tetragonal TiIrRuGe [I-4m2] | HSE06 | softest optical mode frequency at q = 0 (negative if unstable) 114.5 1/cm